First-principles data

Q: What does LC-ωPBE-D3(BJ)/SMD//B3LYP-D4 with no outer waters give for the reaction [Ru(H₂O)₆]²⁺(aq) + I⁻(aq) ⇌ [RuI(H₂O)₅]⁺(aq) + H₂O (remark: the same calculation in ωB97M-V/SMD missed its lab check; the method's mean absolute error on like measurements is 10.4 log units)?
A: The decadic logarithm of the complexation constant at 25 °C is 7.5.

Task: estimate the ωB97M-V/C-PCM//B3LYP-D4 with no outer waters result for the formation of [Ti(SO₄)(H₂O)₅]⁺ and H₂O from [Ti(H₂O)₆]³⁺ and SO₄²⁻ in aqueous solution (ligand, in any protonation state: sulfate) (remark: the same calculation in ωB97M-V/SMD missed its lab check).
Answer: decadic logarithm of the complexation constant at 25 °C 27.7

Q: What does LC-ωPBE-D3(BJ)/SMD//B3LYP-D4 with no outer waters give for the formation of [Ir(SO₄)(H₂O)₅]⁺ and H₂O from [Ir(H₂O)₆]³⁺ and SO₄²⁻ in aqueous solution (ligand, in any protonation state: sulfate) (remark: the same calculation in ωB97M-V/SMD missed its lab check; the method's mean absolute error on like measurements is 10.4 log units)?
A: The decadic logarithm of the complexation constant at 25 °C is 19.0.

Task: estimate the PBE0-D3(BJ)/SMD//B3LYP-D4 with no outer waters result for the reaction [Hg(C₃H₃O₄)(OH)(H₂O)₂] + C₃H₂O₄²⁻ ⇌ [Hg(C₃H₂O₄)₂(H₂O)]²⁻ + 2 H₂O in aqueous solution (ligand, in any protonation state: malonate) (remark: the same calculation in ωB97M-V/SMD missed its lab check; the method's mean absolute error on like measurements is 10.0 log units).
Answer: decadic logarithm of the complexation constant at 25 °C 7.7

Task: estimate the ωB97M-V/SMD//B3LYP-D4 with no outer waters result for the aqueous-phase ligand exchange [Ce(C₆H₄O₂)(H₂O)₇]⁺ + C₆H₄O₂²⁻ → [Ce(C₆H₄O₂)₂(H₂O)₄]⁻ + 3 H₂O (ligand, in any protonation state: catecholate) (remark: this method missed its lab check; the method's mean absolute error on like measurements is 9.3 log units).
Answer: decadic logarithm of the complexation constant at 25 °C 17.1 and ΔG°_rxn(25 °C) -97.7 kJ/mol

Q: What does r2SCAN-D4/SMD//B3LYP-D4 with no outer waters give for the aqueous-phase ligand substitution [Cu(H₂O)₆]²⁺ + C₆H₅O₃⁻ → [Cu(C₆H₅O₃)(H₂O)₄]⁺ + 2 H₂O (ligand, in any protonation state: maltolate) (remark: the same calculation in ωB97M-V/SMD missed its lab check; the method's mean absolute error on like measurements is 10.1 log units)?
A: The decadic logarithm of the complexation constant at 25 °C is 20.6.

Task: estimate the ωB97M-V/SMD//B3LYP-D4 with no outer waters result for [Co(H₂O)₆]³⁺ + C₆H₄N₃⁻ ⇌ [Co(C₆H₅N₃)(OH)(H₂O)₄]²⁺ + H₂O in water (ligand, in any protonation state: benzotriazole) (remark: this method missed its lab check; the method's mean absolute error on like measurements is 9.3 log units).
Answer: decadic logarithm of the complexation constant at 25 °C 21.2 and ΔG°_rxn(25 °C) -120.9 kJ/mol

Q: What does ωB97M-V/SMD//B3LYP-D4 with 12 explicit outer waters give for the aqueous-phase ligand substitution step [Pb(NH₃)₂(H₂O)₃]²⁺ + NH₃ ⇄ [Pb(NH₃)₃(H₂O)₂]²⁺ + H₂O (remark: this method missed its lab check; the method's mean absolute error on like measurements is 2.5 log units)?
A: The decadic logarithm of the complexation constant at 25 °C is 0.5 and the ΔG°_rxn(25 °C) is -3.1 kJ/mol.

Task: estimate the ωB97M-V/C-PCM//B3LYP-D4 with no outer waters result for aqueous [Al(C₃H₂O₄)₂(H₂O)₂]⁻ + C₃H₂O₄²⁻ ⇌ [Al(C₃H₂O₄)₃]³⁻ + 2 H₂O (ligand, in any protonation state: malonate) (remark: the same calculation in ωB97M-V/SMD missed its lab check).
Answer: decadic logarithm of the complexation constant at 25 °C 16.7

Q: What does ωB97M-V/SMD//B3LYP-D4 with 12 explicit outer waters give for [Fe(C₂H₃O₂)₂(H₂O)₄]⁺(aq) + C₂H₃O₂⁻(aq) ⇌ [Fe(C₂H₃O₂)₃(H₂O)₃](aq) + H₂O (ligand, in any protonation state: acetate) (remark: this method missed its lab check; the method's mean absolute error on like measurements is 2.5 log units)?
A: The decadic logarithm of the complexation constant at 25 °C is 3.1 and the ΔG°_rxn(25 °C) is -17.6 kJ/mol.

Task: estimate the PBE0-D3(BJ)/SMD//B3LYP-D4 with 12 explicit outer waters result for the aqueous equilibrium [Zn(H2O)6]²⁺ + C6H8N3O2⁻ ⇌ [Zn(C6H8N3O2)(H2O)3]⁺ + 3 H2O (ligand, in any protonation state: L-histidinate) (remark: the same calculation in ωB97M-V/SMD missed its lab check; the method's mean absolute error on like measurements is 3.3 log units).
Answer: decadic logarithm of the complexation constant at 25 °C 12.0

Q: What does PBE0-D3(BJ)/SMD//B3LYP-D4 with no outer waters give for the aqueous equilibrium [Ge(H2O)4]²⁺ + C6H5O7³⁻ ⇌ [Ge(C6H5O7)]⁻ + 4 H2O (ligand, in any protonation state: citrate) (remark: the same calculation in ωB97M-V/SMD missed its lab check; the method's mean absolute error on like measurements is 10.0 log units)?
A: The decadic logarithm of the complexation constant at 25 °C is 44.6.

Q: What does ωB97M-V/SMD//B3LYP-D4 with 12 explicit outer waters give for the aqueous-phase ligand substitution step [Fe(C₃H₄N₂)(H₂O)₅]²⁺ + C₃H₄N₂ ⇄ [Fe(C₃H₄N₂)₂(H₂O)₄]²⁺ + H₂O (ligand, in any protonation state: pyrazole) (remark: this method missed its lab check; the method's mean absolute error on like measurements is 2.5 log units)?
A: The decadic logarithm of the complexation constant at 25 °C is 0.8 and the ΔG°_rxn(25 °C) is -4.3 kJ/mol.

Q: What does r2SCAN-D4/SMD//B3LYP-D4 with no outer waters give for the aqueous-phase ligand substitution [VO(H₂O)₅]²⁺ + C₂H₄NO₂⁻ → [VO(C₂H₄NO₂)(H₂O)₃]⁺ + 2 H₂O (ligand, in any protonation state: glycinate) (remark: the same calculation in ωB97M-V/SMD missed its lab check; the method's mean absolute error on like measurements is 10.1 log units)?
A: The decadic logarithm of the complexation constant at 25 °C is 20.3.